According to r²SCAN, RbNbTeO6 (space group Imma) has a minimum tellurium–oxygen bond distance d<sub>min</sub> of 1.90 Å, a minimum niobium–oxygen bond distance d<sub>min</sub> of 1.95 Å and a minimum rubidium–oxygen bond distance d<sub>min</sub> of 3.17 Å.

According to r²SCAN, CsCl-type CsAu has an elastic tensor component C<sub>11</sub> of 22.3 GPa, an elastic tensor component C<sub>12</sub> of 9.9 GPa and an elastic tensor component C<sub>44</sub> of 9.5 GPa.

According to r²SCAN, barium yttrium copper oxide (BaYCuO<sub>3</sub>) (space group Cmcm, orthorhombic) (remark: elastically unstable) has a ρ<sub>calc</sub> of 5.49 g/cm^3.

According to r²SCAN, Pd7Au2 (space group P-31m) has a volume scaling exponent of the magnetic moment of 0.73 and a bulk modulus B of 176 GPa.

At the r2SCAN+U level, strontium bismuth iron oxide (Sr<sub>2</sub>BiFeO<sub>6</sub>) (space group I4/m, tetragonal) shows a splitting between the top valence band and the next same-spin band of 0.44 eV.

At the r2SCAN+rVV10 level, strontium beryllium iodide (SrBeI<sub>4</sub>) (space group P2<sub>1</sub>/m, monoclinic) shows a main component V<sub>zz</sub> of the EFG tensor at Sr of 3.51 ×10²¹ V/m², an EFG asymmetry parameter η at the Sr site of 0.87, a size of the Sr NMR quadrupolar coupling C<sub>Q</sub> of 25.9 MHz, a max. NQR freq. (Sr) of 4.04 MHz, a main component V<sub>zz</sub> of the EFG tensor at Be of -0.165 ×10²¹ V/m² and an EFG asymmetry parameter η at the Be site of 0.20.

According to r²SCAN, thallium cadmium zirconium fluoride (TlCdZrF<sub>7</sub>) (space group Cmcm, orthorhombic) has a conduction-band effective mass along c of 0.79 m0, an electron effective mass along a of 1.2 m0 and a m<sub>e</sub>*[010] of 1.2 m0.

At the r2SCAN+rVV10 shifted to the HSE06 gap level, C<sub>2</sub>H<sub>8</sub>N<sub>4</sub>O<sub>4</sub>S<sub>2</sub> (space group P-1, triclinic) shows a refractive index at 589 nm nearly normal to the ab plane of 1.56, a refractive index at 589 nm for light polarized at 43° to a of 1.80 and a n(589 nm) at 45° from the b axis of 1.89.

At the r2SCAN+U level, AlMoO4 (space group Cmmm) shows a number of 3p electrons per aluminum atom in filled states of 0.6, an occupied Al 3p band center relative to the valence band maximum of -5.04 eV, a number of 4d electrons per molybdenum atom in filled states of 3.5, an occupied Mo 4d band center relative to the valence band maximum of -4.46 eV, a number of 2p electrons per oxygen atom in filled states of 5.0 and an occupied O 2p band center relative to the valence band maximum of -3.62 eV.

At the r²SCAN level, intermetallic YNi<sub>2</sub>Al<sub>3</sub> (space group P6/mmm, hexagonal) shows an abs. cross section per particle volume (small sphere in water, 400–700 nm) of 15 μm²/μm³ and an abs. cross section per particle volume (small sphere in water, 700–1350 nm) of 9.1 μm²/μm³.

At the r2SCAN shifted to the HSE06 gap level, H3 O19 S1 V3 Zn7 (space group P6<sub>3</sub>mc, hexagonal) shows a direct absorption onset at α = 1 μm⁻¹ of 4.56 eV, a calculated offset of the absorption onset above the band gap of 0.22 eV, a direct absorption onset at α = 10 μm⁻¹ of 4.78 eV, a 589 nm absorption coefficient due to k-conserving transitions of 0.00 per μm and a limiting efficiency of a 0.5-micrometre-thick solar cell based on the direct absorption spectrum of 0.0 %.

According to r²SCAN, Ni12SnB5 (space group Immm) has an average QTAIM charge of Ni of 0.05 e, an average QTAIM charge of Sn of 0.36 e and an average QTAIM charge of B of -0.19 e.

At the r²SCAN level, LaPd2In (space group P63/mmc) shows a reflectivity at 450 nm of 37 %, a reflectivity at 550 nm of 32 %, a reflectivity at 633 nm of 55 % and a reflectivity at 650 nm of 59 %.

According to r²SCAN, B2 La3 N3 (space group P2/m, monoclinic) has a V/N of 15.8 Å3/atom.

At the HSE level, C<sub>4</sub>H<sub>6</sub>S<sub>4</sub> (space group P2<sub>1</sub>/c, monoclinic) shows a calculated minimum direct energy gap of 1.92 eV and a calculated electronic band gap E<sub>g</sub> with SOC included of 1.79 eV.

At the r²SCAN level, manganese cobalt aluminum boride (MnCoAlB<sub>2</sub>) (space group Amm2, orthorhombic) shows a ρλ along the worst axis of 22.3 ×10⁻¹⁶ Ω m².